Computed values

Ir2Rh in P4/mmm, (101) surface, 10.5 Å film
functional: DFT-PBEsol
vacuum work function: 4.97 eV

(110)-oriented LaAuSn surface in F-43m, 9.7 Å thick
functional: DFT-HSE06
calculated lowest direct band-gap energy E_dir: 0.418 eV

Pt2Ga2Al in P-3m1, Sn substituting for Ga, 1 in 18
functional: DFT-r2SCAN
cell parameter a: 4.263 Å
c: 5.191 Å
average nearest-neighbor distance at the 11-coordinate dopant site: 2.897 Å
relative change in volume per atom: 1.061 %

(100)-oriented K5H4F surface in Immm, 7.8 Å thick
functional: DFT-HSE06
E_vac − E_CBM: 0.70 eV

(100)-oriented V3Si2 surface in P4/mbm, 12.6 Å thick
functional: DFT-r2SCAN
vacuum work function: 4.50 eV

WInO4 in P21/c
functional: PET-OMAD-S (machine-learned potential)
Hill-averaged shear modulus G_H: 81.06 GPa
VRH Young's modulus: 211.2 GPa
Poisson's ratio (Voigt–Reuss–Hill average): 0.303
longitudinal sound speed in the polycrystalline material: 5.884 km s⁻¹
transverse acoustic velocity v_T in polycrystalline form: 3.130 km s⁻¹
θ_D from the mean sound velocity: 453.2 K

La3RhAu in Cmcm
functional: PET-MAD-S 1.6 (machine-learned potential)
softest optical mode frequency at q = 0 (negative if unstable): 34.73 cm^-1

Nb2WMo4 in R3m
functional: HISS
DOS within ~0.4 eV of E_F: 0.366 states/eV per atom

BaRa3F8 in Pm-3m
functional: DFT-HSE06
calculated E_gap: 7.99 eV

CaLa2Cu4Si4 in Immm, neutral Si vacancy defect (Vac_{Si}) (3-fold site), 33-atom cell, chemical potentials of the pure elements
functional: r2SCAN+SOC
remark: doubtful: it includes the strain energy of another functional's geometry
formation energy: 2.30 eV

(11-20)-oriented HCoOCl surface in P6_3mc, 6.6 Å thick
functional: DFT-HSE06
z_max − z_min of the slab's atomic positions: 6.166 Å
minimum interatomic distance: 0.963 Å

Nb2Co3Cu in R-3m, neutral antisite Cu on the Co sublattice (Cu_{Co}), calculated in a cell of 24 atoms
functional: DFT-PBEsol
DOS within ~0.4 eV of E_F: 1.357 states/eV per atom